DFT results

| crystal | case | theory | shortest Ti-Ni distance [Å] | shortest Ti-Al distance [Å] | Bader charge of the Ti solute [e] | expansion normal to the boundary, relative to the clean one [Å] |
|---|---|---|---|---|---|---|
| titanium on the Al sublattice at the Σ3 (111)[1-10] symmetric tilt grain boundary in NiAl with the CsCl structure | solute coverage 1.76 atoms/nm² | r2SCAN | 2.40 | 2.91 | 1.40 | 0.01 |